First-principles data

compound; symmetry; case; theory; remark; surface energy [J m-2]
Hf2TaSi2; P4/mbm; (100) surface, 16.9 Å film; DFT (LDA); doubtful: it includes the strain energy of another functional's geometry; 3.0
Ga2Ni3Mn; #164; (10-10) surface plane, slab thickness = 10.5 Å; vdW-DF2; doubtful: it includes the strain energy of another functional's geometry; 1.0
Gd2OS2; #14; (110) surface plane, slab thickness = 10.6 Å; DFT (r2SCAN); -; 1.1
Ti3Sc; #59; (001) surface plane, slab thickness = 10.4 Å; GAM; doubtful: it includes the strain energy of another functional's geometry; 2.1
InAu3Sc4; #166; (11-20) surface plane, slab thickness = 9.6 Å; r2SCAN+SOC; doubtful: it includes the strain energy of another functional's geometry; 1.1
Sr5BaO6; #12; (010) surface plane, slab thickness = 11.0 Å; SevenNet-l3i5 (machine-learned potential); -; 1.1
Sn5BiSe6; C2/m; (010) surface, 18.6 Å film; HSE12; doubtful: it includes the strain energy of another functional's geometry; 0.2
CaLa4Zn5; P4/mmm; (110) surface, 10.4 Å film; DFT (PBEsol); -; 0.8
Ba3AlN3; P63/m; (11-20) surface, 8.0 Å film; hybrid DFT (HSE06); doubtful: it includes the strain energy of another functional's geometry; 0.9
AuPd2La; #51; (001) surface plane, slab thickness = 20.5 Å; hybrid DFT (HSE06); doubtful: it includes the strain energy of another functional's geometry; 1.0
Y2NiGe6; Amm2; (010) surface, 5.9 Å film; DFT (LDA); doubtful: it includes the strain energy of another functional's geometry; 1.4
ZrSi2-type hafnium digermanide; -; (110) surface plane, slab thickness = 14.7 Å; MACE-MPA-0 (machine-learned potential); -; 1.6
SnIn3; #139; (100) surface plane, slab thickness = 9.4 Å; hybrid DFT (HSE06); doubtful: it includes the strain energy of another functional's geometry; 0.4
Al3In2P3Sb2; #160; (11-20) surface plane, slab thickness = 6.2 Å; r2SCAN+D4; doubtful: it includes the strain energy of another functional's geometry; 0.7
Zn3Cu2Sc2; #12; (100) surface plane, slab thickness = 8.3 Å; DFT (r2SCAN); -; 1.4
Sn4CoMn; #97; (100) surface plane, slab thickness = 6.4 Å; DFT (PBEsol); -; 1.0